| compound | space group | case | functional | remark | net magnetization [Bohr magnetons per atom] | measured |
|---|---|---|---|---|---|---|
| Ag3NiB3O7 | P-1 | - | PBE+U | - | 0.14 | - |
| HfVS4 | P-6m2 | spins alternating (0001) planes | vdW-DF-C09 | - | 0.00 | - |
| Ca2CuFeO4 | P4/mmm | - | r2SCAN meta-GGA | - | 0.46 | - |
| Ni3Ga | Pm-3m | - | DFT (PBE) | - | 0.20 | Ni3Ga (Pm-3m): saturation moment per atom = 0.122 μB (doped with 1 at.% Fe; printed per Fe atom, magnetization) |
| Zn3MnSeTe3 | #38 | under 4 GPa pressure | DFT-LDA | - | 0.62 | - |
| VLaLiAs2 | #47 | +3.6% (100) biaxial strain | DFT-LDA | - | 0.37 | - |
| α-FeBiO3 | - | +3% strain along the [0001] axis, no transverse cell relaxation | DFT (PBEsol) | not the ground state | 0.67 | FeBiO3 (perovskite): saturation moment per atom = 0.01 μB (in a saturating field, 5 K, weak ferromagnetism of canted antiferromagnet, epitaxial film, SQUID magnetometry) |
| ordered Hf0.5Zr0.5Mo0.5W0.5O4 | #3 | - | HSE06 hybrid DFT | - | 0.17 | - |
| Mn6GaSnC2 | P4/mmm | - | LDA (VWN) | - | 0.68 | - |
| FeAl | Pm-3m | -0.8% biaxial strain in the (001) plane | DFT (PBEsol) | - | 0.36 | - |
| Pb2Fe3Mn3 | #187 | - | r2SCAN meta-GGA | - | 2.04 | - |
| perovskite FeRbF3 | - | - | MS2 | not the ground state | 0.00 | FeRbF3 (phase not stated): saturation moment per atom = 0.103 μB (1.46 K, weak spontaneous moment) |